Calculated properties

TM run on Zn2SnGeN4 in Pc (remark: doubtful: it includes the strain energy of another functional's geometry) finished: energy of mixing from ZnGeN2 and ZnSnN2 in the Pna21 structure = 4.518 meV/atom